Calculated properties

a free-standing (001) film of 6 cation layers cut from monoclinic (P21/c) Hf0.5Zr0.5O2, Hf and Zr in alternate planes, 2×1 cell, bare, doped with 2 Ga for Hf and 1 O vacancy per 53 Å² cell, dopants in the second cation layer at the face with the lower vacuum level before doping; PBEsol on r2SCAN+rVV10 geometries (remark: the same calculation in r2SCAN+rVV10 missed its lab check; includes a lasting rearrangement of the host; the doped film is only metastable with the dopants in the middle); segregation energy from the film's middle (negative if favorable): -0.289 eV per Ga